Within LC-ωPBE-D3(BJ)/SMD//B3LYP-D4, the aqueous cleavage of the Si-O bond of Si(OH)3-OC(O)CH3 (a cluster model of deposited SiO2) by HF2⁻ (1 M etchant, 3 more waters treated explicitly, associative channel) (remark: this method missed its lab check) is found to have a reactant-complex free energy at 25 °C, referenced to the free reactants of 12.6 kJ/mol, a ΔG‡(TS1) vs. separated reactants (Si–F formation + H transfer, 25 °C) of 35.2 kJ/mol, a Gibbs free energy change for forming the intermediate adduct from the separated reactants at 25 °C of 3.9 kJ/mol, a ΔG(separated reactants → TS2) for Si–O bond cleavage with transfer of hydrogen at 25 °C of 15.9 kJ/mol and a ΔG(separated reactants → product complex) at 25 °C of -13.4 kJ/mol.
F on O's site next to a vacancy of Mg in MgO [Fm-3m] (charge +1, spin 1, about Cs symmetry, nucleus: O with 6 Mg at 2.08 to 2.14 Å, 5.11 Å from the atom with the most spin, mean of 2 alike) was studied in r²SCAN on HSE06 geometries (remark: HSE06, which gave the structure, may spread the hole too far), where its ¹⁷O quadrupole coupling constant equals -0.64 MHz and its net unpaired spin inside the atomic Voronoi polyhedron equals 0.034 electrons.
Within optB88-vdW//rev-vdW-DF2, COOH(ads) on Ru(0001) with an initial acetylacetonate coverage of 2.5 per nm² (1.59 nm² cell, acac: acetylacetonate) (remark: the same calculation in rev-vdW-DF2 missed its lab check on clean surfaces; the clean surface's cell may differ in width) is found to have a change in adsorption energy relative to the clean surface (positive = weaker binding) of -0.12 eV.
B on C's site next to P on Si's site in 4H-SiC [P63mc] (4H polytype, charge 0, C3v symmetry, atom: the defect's P, with 3 C and 1 B as neighbours) was studied in r²SCAN, where its highest single-atom vibrational wavenumber with all other atoms frozen equals 529 cm-1, its middle principal Einstein frequency of the atom with the rest of the lattice held fixed equals 494 cm-1 and its lowest principal Einstein frequency of the atom with the rest of the lattice held fixed equals 493 cm-1.
Within r²SCAN on r²SCAN+rVV10 geometries, reacted hexafluorobutadiene (split into C2F3 (on N and Si), C2F2 (on N and Si) and F (on Si)) on adsorbate-free β-Si3N4(0001) (θ = 0.67 nm⁻²) (remark: the surface is metastable, as it has a lower form; other products may be lower) is found to have an adsorbate-induced VL shift vs. the surface before adsorption of 0.44 eV.
Within DD-PBE0 on HSE06 geometries, Li substituting for Zn complexed with W substituting for In in IGZO [P2/m, #10] (Ga and Zn ordered in rows, charge 0, spin 1, on the In site with 6 O at a mean 2.19 Å, about C1 symmetry, nucleus: Ga with 5 O at 1.84 to 2.17 Å, 3.59 Å from the atom with the most spin) (remark: sensitive to the k-mesh; rough, as it's sensitive to the k-mesh; the isotropic part lacks core polarization) is found to have a Fermi contact term for ⁶⁹Ga of 14.3 MHz and an anisotropic part (A∥ − a_iso)/2 of the ⁶⁹Ga hyperfine interaction of 0.72 MHz.
Within HSE06-D3(BJ)//r²SCAN+rVV10, the reaction O-H* + V(NMe2)4 → O-V(NMe2)3* + HNMe2 (first ligand exchange) on m-HfO2(-111) surface with mixed hydroxylation, 2.3 bridging and 2.3 terminal OH per nm² (slab model with a 1.31 nm² lateral cell) (remark: r2SCAN+rVV10 missed its lab check on barriers; a lower path may exist; the path ends above the lowest product, and the step's own rise may be far lower) is found to have an overall energy barrier including desorption (largest rise from any state to a later one) of 0.53 eV.
An O atom (in O3; bonded to O, and to C of the surface) of reacted O3 (turned into CH3O3 (with CH3 from the slab, on Si)) on TMS-silylated amorphous SiO2 with 2.1 O-SiMe3 and 2.1 OH per nm² (θ = 0.69 nm⁻²) was studied in HSE06 ΔSCF on r²SCAN+rVV10 geometries (remark: its lab check passed, but had no case like this; one small patch, and a learned potential made the glass; the surface is metastable, as it has a lower form; other products may be lower), where its binding energy Eb of the oxygen 1s level with respect to the vacuum level of the surface without adsorbates (calibrated to one measured line) equals 538.86 eV and its ΔBE(O 1s) vs. the substrate peak equals 1.32 eV.
The band of the torsion of CH3 bonded to C (3 modes per cell) at the reacting site after the step SiH3(NiPr2) → SiH3* + NiPr2* on bare Mo(110) (1.1 nm² cell) was studied in GGA-PBEsol (remark: such values missed their lab check in r2SCAN+rVV10; the product may have lower forms), where its intensity-weighted ⟨ν̃_harm⟩ equals 309 cm-1.
Within rev-vdW-DF2//r²SCAN+rVV10, the reaction MeOH → OMe* + H* (dissociative adsorption) on clean rutile TiO2(110) (slab model with a 1.15 nm² lateral cell) (remark: not checked against measurements; sensitive to the slab's thickness) is found to have a pre-reaction adsorption energy, negative when bound of -1.21 eV and a reaction energy from separated reactants to product of -1.35 eV.
A Cl atom (bonded to Mo) of intact adsorbed MoCl5 on Si-terminated bare CoSi2(111) surface (outermost trilayer Si-Co-Si) (θ = 0.91 nm⁻²) was studied in r²SCAN+rVV10 (remark: at best metastable, as a reacted form is lower), where its Cl–Mo bond length equals 2.34 Å and its height h above the top non-H atom of the adsorbate-free slab equals 4.3 Å.
In substituting for Ga complexed with Mg substituting for Ga in gallium nitride (charge 0, spin 1/2, about C1 symmetry, nucleus: Mg with 4 N at 2.03 to 2.05 Å, part of the defect, 2.05 Å from the atom with the most spin) was studied in PBEsol on HSE06 geometries (remark: may not be the lowest state of this charge; the cell is far too small for this state; not a gapped ground state in this method; sensitive to the k-mesh; the isotropic part lacks core polarization), where its isotropic hyperfine constant a(²⁵Mg) equals 1.13 MHz and its anisotropic ²⁵Mg hyperfine coupling constant b (A∥ = a + 2b) equals -0.15 MHz.
Within GGA-PBEsol, the Ruddlesden-Popper phase Ca5Zr4O13 (stress-free, space group Cmc21) (remark: not checked against measurements) is found to have a lowest Γ-point optical phonon frequency (44-atom cell, no LO-TO splitting) of 68 cm-1 and a highest optic-mode wavenumber at the Brillouin-zone centre (cell of 44 atoms, LO–TO splitting omitted) of 752 cm-1.
magnesium at the coincidence-lattice interface of rhodium (111) with the tantalum-terminated (0001) face of WC-type TaN (one solute per 1.00 nm² of interface, lattice-matched at 16:13 surface cells with a 13.9° twist, mismatch strain of 1.5% and 1.5% taken up by TaN) was studied in GGA-PBEsol (remark: not checked against measurements; an idealized interface, with no sites tried inside the TaN), where its lowest segregation energy, referenced to a substitutional site in bulk Rh (negative values favour segregation) equals -0.17 eV.
Rh substituting for Sb in BiSbTe3 [P2/m, #10] (atomically ordered alloy) was studied in r²SCAN+rVV10, where its d_min(Rh–Te), q = 0 equals 2.71 Å and its rhodium displacement from the lattice site in the 0 charge state equals 0.27 Å.
An O atom (bonded to 4 In; to 3 In without the defect; 3.65 Å from the defect) at an O vacancy (charge +2; the missing O was bonded to 3 In and 1 Ga; nearest metals In at 2.0 Å, In at 2.0 Å, Ga at 2.2 Å, In at 2.6 Å and Ga at 3.7 Å) in non-crystalline In-Ga oxide of metal composition In:Ga = 3:1 was studied in r²SCAN (remark: not checked against measurements; a learned potential made the glass; without the cell's charged background, about 0.2 eV higher per unit of positive charge; with the core hole its sign may differ), where its O 1s BE shift (initial state only) vs. mean O BE of the defect-free film equals 0.08 eV and its O 1s BE shift (initial state only, same atom, defective minus pristine) equals 0.36 eV.
Within PBE0-D3(BJ)//ωB97X-D3(BJ), the gas-phase ligand-exchange reaction WOF4 + SiCl4 → WOClF3 + SiCl3F (remark: not checked against measurements) is found to have an enthalpy of reaction at 298 K of -24.5 kJ/mol.
the reaction Cu(Me-amd)* → Cu(CH3NC(CH3)NCH2)* + H* on Al-terminated θ-CuAl2(001) precovered with 2.2 Me-amd per nm² (1.83 nm² cell, Me-amd: N,N'-dimethylacetamidinate) was studied in r²SCAN+rVV10//rev-vdW-DF2 (remark: the same calculation in rev-vdW-DF2 missed its lab check on clean surfaces' barriers; the layer has a lower arrangement that the search missed; the surface itself rearranges; the layer rearranges into a higher form than its reference, and a lower one may exist; any barrier to entering the layer is left out), where its transition-state energy relative to the gas-phase reactant equals -2.73 eV.
AlH2(acac) adsorbed on Al/Ru-terminated RuAl(110) (acac: acetylacetonate) was studied in optB88-vdW//rev-vdW-DF2 (remark: the same calculation in rev-vdW-DF2 missed its lab check on binding energies), where its harmonic free energy of adsorption at 10 Pa and 200 °C equals -2.27 eV, its harmonic free energy of adsorption at 10 Pa and 300 °C equals -2.00 eV and its harmonic free energy of adsorption at 10 Pa and 400 °C equals -1.72 eV.
a gas-phase ligand-exchange intermediate (reactants ZrF4 + SiH2Cl2, products ZrHF3 + SiHCl2F) (2S+1 = 1, both reactant-side and product-side bonds present) was studied in PW6B95-D3(BJ)//ωB97X-D3(BJ) (remark: not checked against measurements), where its enthalpy relative to the separated reactants at 298 K equals 59.6 kJ/mol.
Within LC-ωPBE-D3(BJ)/SMD//B3LYP-D4, the aqueous oxidation of the Ge-Ge bond of GeH-Ge at a corner of a ten-atom cage cut from germanium and capped with H, as on a (111) face (a cluster model of germanium) by HO2⁻ (3 additional explicit water molecules, 1 M etchant, single-step oxidation, alternative to the lowest pathway found) (remark: this method missed its lab check; ωB97M-V's barriers for Ge and SiGe are far above those from measured etch rates) is found to have an effective activation Gibbs energy at 25 °C (maximum rise above the lowest preceding minimum, reactants included) of 156.5 kJ/mol.
Within TASK on r²SCAN geometries, Fd-3m Ge_(1−x)O_x with x = 1.56% (6.8×10²⁰ substitutional O atoms per cm³) (periodic array of neutral dopants, at the undoped r2SCAN lattice, site symmetry mm2, no spin-orbit coupling, conduction band edge taken at L) (remark: not checked against measurements; another form is close in energy, and other methods may prefer it; its carriers are neither clearly free nor bound; the valence band edge is ill-defined) is found to have a theoretical average energy of the dopant-induced band in the gap above Ev of 0.19 eV, a theoretical E_min − E_VBM for the impurity band in the gap of -0.09 eV, a theoretical E_max(in-gap impurity band) − Ev of 0.49 eV, an electron filling of the in-gap dopant band of 2 %, a fraction of the in-gap impurity band localized on O of 3 % and a weight of the in-gap impurity band on the neighbors of O of 38 %.
Be substituting for In complexed with N substituting for P in indium phosphide (charge +2, Cs symmetry, local vibrational mode: the highest of 9 found about its light atoms, shared by the defect's Be and N) was studied in HSE06 at r²SCAN's lattice, where its harmonic vibrational frequency (64-site supercell, single k-point) equals 1127 cm-1.
Within r²SCAN, C_O-H complex near the a-Al2O3/a-InGaZnO4 interface (z = 6.9 Å into amorphous InGaZnO4, with z = 0 at interface 1) (remark: one site in one model; includes a wider rearrangement of the stack; an unsure charge correction; the passivant doesn't stay bonded at the defect; its depth differs with its charge; not checked against measurements) is found to have a binding energy of H relative to a free H atom (positive if bound), Fermi level at the VBM of amorphous InGaZnO4 of 4.73 eV, a binding energy of H relative to a free H atom (positive if bound), Fermi level at midgap of amorphous InGaZnO4 of 3.97 eV and an E_bind of H (isolated-atom reference, positive = stable against loss of the atom), EF at the amorphous InGaZnO4 CBM of 3.22 eV.